{"compound": "B4 zinc oxide", "system": "N substitutional on O paired with a F substitutional on O, charge +1, spin 1/2, about Cs symmetry, nucleus: Zn with 1 N at 1.94 Å and 3 O at 1.98 to 1.99 Å, 1.94 Å from the atom with the most spin", "method": "HSE06", "remark": "the isotropic part lacks core polarization", "⁶⁷Zn HFC tensor eigenvalue of least magnitude [MHz]": -21.7, "intermediate-magnitude principal value of the ⁶⁷Zn hyperfine tensor [MHz]": -22.1, "largest-magnitude principal value of the ⁶⁷Zn hyperfine tensor [MHz]": -28.9}
{"compound": "InGaZnO4", "space_group": "P2/m", "system": "Sn on In's site next to Zn on Ga's site, Ga and Zn ordered in rows, charge +1, spin 1/2, on the In site with 6 O at a mean 2.19 Å, about Cs symmetry, nucleus: Zn with 5 O at 1.96 to 2.19 Å, 2.07 Å from the atom with the most spin, mean of 2 alike", "method": "HSE06", "remark": "the isotropic part lacks core polarization", "⁶⁷Zn HFC tensor eigenvalue of least magnitude [MHz]": -10.6, "intermediate-magnitude principal value of the ⁶⁷Zn hyperfine tensor [MHz]": -11.2, "largest-magnitude principal value of the ⁶⁷Zn hyperfine tensor [MHz]": -12.6}